Calculated properties

WS2, sheet, two layers, parallel, S over S | HSE06@PBE | IP: 5.73 eV
In2TeSe, sheet | DFT-r2SCAN (remark: doubtful) | IP: 5.55 eV
Sb2SeTe2, sheet, two layers, turned 180°, Se over Sb | DFT (LDA) (remark: doubtful) | IP: 4.75 eV
BiSbSe2Te, sheet | DFT (LDA) | IP: 5.65 eV